Crystal  Space group  System  Functional  Specific surface energy [J m-2]
Al$_3$NiY$_3$Si$_2$  P-62m, hexagonal  (11-21) face, no spin  r2SCAN  1.35
MgHf3N  Pm-3m  (110) surface  r2SCAN  2.05
MgPdP  F-43m  (331) surface  r2SCAN  0.80
IrErB$_4$  Pbam, orthorhombic  (111) face  r2SCAN  2.45
Ta4Ni3B2  P-62m  (10-11) surface  r2SCAN  1.89
GaTa$_2$Zr$_2$B$_6$  P-6m2, hexagonal  (10-13) face  r2SCAN  2.72
Be$_2$OsRe$_3$Zr$_3$  P4$_3$22, tetragonal  (101) face  r2SCAN  2.68
Ta5B6  Cmmm  (131) surface  r2SCAN  2.94
Ni$_5$Co$_3$  P2/m, monoclinic  (012) face  r2SCAN  2.22
Al$_2$Zr$_6$O  Fm-3m, cubic  (100) face  r2SCAN  1.69
W$_9$Nb  R-3m, rhombohedral  (01-12) face  r2SCAN  3.94
Co$_2$Re$_3$Ta$_3$B  P-62m, hexagonal  (0001) face  r2SCAN  3.26